First-principles data

Q: What does HSEsol give for BaAuSn [P6_3/mmc] (+1.5% (11-20) biaxial strain, out-of-plane dimension fixed)?
A: The density of states within about 0.2 eV of the Fermi energy is 0.827 states/eV per atom, the strain-induced change in total energy is 3.825 meV per atom and the average of the two in-plane principal stresses (tension taken as positive) is 1.306 GPa.

Task: estimate the r2SCAN result for In3NbTe2 [I4/mmm] (keeping the In3SbTe2 lattice).
Answer: density of states within about 0.2 eV of the Fermi energy 1.083 states/eV per atom

Task: estimate the HISS result for Li2AlBSe4 [I-4].
Answer: theoretical minimum direct band gap 3.780 eV

Q: What does PBEsol give for ordered Cs3TeSe0.5S0.5 [P3] (keeping the Fr6Te2SeS lattice)?
A: The static dielectric constant ε0 is 9.

Q: What does PET-OMat-S (machine-learned potential) give for InAl3P2As2 [Amm2] (+3.6% uniaxial strain along [100])?
A: The volume per atom is 24 Å^3/atom.

Task: estimate the rVV10 result for Ga2TeS [P63mc] (+0.8% biaxial strain in the (0001) plane).
Answer: strain-induced change in total energy 0.945 meV per atom and average of the two in-plane principal stresses (tension taken as positive) 0.691 GPa

Task: estimate the SevenNet-0 (machine-learned potential) result for Ti2CoIr3 [R-3m].
Answer: bulk modulus B 238 GPa

Task: estimate the LAK result for MgZnS2 [I-42d] (remark: doubtful: it includes the strain energy of another functional's geometry).
Answer: E − E(R3m) -2.96 meV per atom